formula	space group	theory	remark	highest zone-center phonon frequency [cm-1]
Lu₃S₂Te	P3̄m1	HSE06	without LO-TO splitting	293
AlCTa₂ MAX phase	P6₃/mmc	HSE03	without LO-TO splitting	691